| formula | space group | functional | remark | formation energy [eV/atom] |
|---|---|---|---|---|
| In4PN2Sb | P-4m2, No. 115 | DFT (r2SCAN) | - | 0.06 |
| NbWTa2Si4 | Pmm2 | r2SCAN+D3(BJ)+SOC | doubtful: it includes the strain energy of another functional's geometry | -0.24 |
| PtSnTe4 | Imma, No. 74 | DFT (LDA) | - | -0.21 |
| Cs2GeCl5I | I4mm | optB88-vdW | doubtful: it includes the strain energy of another functional's geometry | -1.57 |